First-principles data

At the DFT-PBEsol level, CrN (I4/mmm) ([100]–[001] shear strain: +1.2%) shows a largest on-site spin moment of 1.870 μ_B, a ΔE vs. the undeformed cell of 0.334 meV per atom and a shearing stress (τ) of 1.038 GPa. In the lab, unstrained CrN (orthorhombic, Pnma) shows an ordered moment of 2.4 μB (for Cr). According to PBE+U, Na8Ag6Ni2O9 (P-3) has a largest on-site spin moment of 1.780 μ_B. According to DFT-r2SCAN, CaMnAsBi (I4/mmm) (under biaxial strain of +4.5% in the (001) plane) has a largest on-site spin moment of 3.985 μ_B. At the DFT-HSE06 level, NbFeO<sub>4</sub> (F222) shows a largest on-site spin moment of 4.150 μ_B.